Simulation summary

PdTe5 (P2/m) was studied in PBEsol, where its formation energy per atom equals -0.17 eV/atom.
Pd3AuSn2Sb6 (R-3) was studied in sX-LDA, where its N(E) within ~0.4 eV of E<sub>F</sub> equals 0.415 states/eV per atom.